1. RbLiCe2S4 (Cmcm), at 300 K: r²SCAN+rVV10 κL,a 3.9 W/mK, lattice thermal conductivity along [010] 2.0 W/mK, lattice thermal conductivity along the c axis 2.2 W/mK
2. trigonal Cl9 Cs3 Fe2 (P-3m1): r²SCAN+U+rVV10 and HSE06 (remark: has imaginary modes) clamped-ion dielectric permittivity ε(∞) 3.38, refractive index (RI) 1.84, birefringence 0.050, optical reflectivity at photon energies below Eg 0.087, clamped-ion polarisability 40.7 Å³ per formula unit, frequency of the highest polar LO mode 331 cm-1